Calculations on interstitial Co in zinc-blende GaAs [F-43m] (charge +1, spin 1, about Td symmetry, nucleus: Co with 4 Ga at 2.57 Å and 6 As at 2.83 Å, part of the defect and with the most spin) with DFT-HSE06 (remark: transition-metal guests' couplings missed their lab check; the orbital term is left out, and may be large) yield a ⁵⁹Co HFC principal value A<sub>ii</sub> of least magnitude of -136 MHz, a ⁵⁹Co principal A value (middle by magnitude) of -136 MHz, a largest-magnitude principal value of the ⁵⁹Co hyperfine tensor of -136 MHz and a core spin-polarization correction to the ⁵⁹Co isotropic hyperfine parameter a<sub>iso</sub> of -238 MHz.